Compound  System  Functional  e²qQ/h for ⁶⁹Ga [MHz]  Voronoi atomic spin population ρ [electrons]
wurtzite gallium(III) nitride  complex of an O atom occupying a N lattice site and a Mn atom occupying a Ga lattice site (ON–MnGa), charge 0, spin 5/2, about Cs symmetry, nucleus: Ga with 4 N at 1.90 to 1.96 Å, 3.2 Å from the atom with the most spin  DD-PBE0 on HSE06 geometries  -11.2  0.009